HISS run on O vacancy with added H near the amorphous HfO2/amorphous In2O3 interface, 2.0 Å deep in a-HfO2, measured from interface 1 (remark: one site in one model; includes a wider rearrangement of the stack; a lower structure may be missing; the passivant doesn't stay bonded at the defect; not checked against measurements) finished: defect passivation energy, H2 molecule reference, mid-gap Fermi level of amorphous In2O3 (negative = energy released) = -2.26 eV
HISS run on N on Si's site with added H near the interface of SiO2 on Si0.75Ge0.25(001) strained to Si, within Si0.75Ge0.25, 8.1 Å from interface no. 1 (remark: one site in one model; the passivant doesn't stay bonded at the defect; not checked against measurements) finished: energy of reaction for passivation, with the atomic chemical potential fixed by H2 molecules and E_F at the centre of the Si0.75Ge0.25 band gap (negative if energy is released) = -0.56 eV
HSE06 run on Si vacancy with added 4 H near the interface of SiO2 on 4H-SiC(11-20), 2.3 Å into the 4H-SiC from interface 1 (remark: one site in one model; the defect moves or rebonds away from this site; its rebonding leaves an atom further out short of a bond; not checked against measurements) finished: passivation reaction energy E_r w.r.t. H2 molecules, with the Fermi energy at the centre of the 4H-SiC band gap (negative values exothermic) = -5.38 eV
r2SCAN run on H-decorated V_Ga near the interface of Al0.25Ga0.75N grown pseudomorphically on GaN(0001), 4.2 Å into the Al0.25Ga0.75N from interface 1, the Ga face, (0001), of GaN against Al0.25Ga0.75N (remark: one site in one model; not checked against measurements) finished: energy of reaction for passivation, with the atomic chemical potential fixed by H2 molecules and E_F at the centre of the GaN band gap (negative if energy is released) = -2.50 eV
HISS run on O dangling bond (backed by one Si) with added H near the interface of amorphous SiO2 on monolayer MoS2, 3.4 Å deep in a-SiO2, measured from interface 2 (remark: one site in one model; a lower structure may be missing; the same calculation in HSE06 missed its lab check) finished: reaction energy for passivation exchanging atoms with gas-phase H2, Fermi level at mid-gap of monolayer MoS2, exothermic negative = -3.21 eV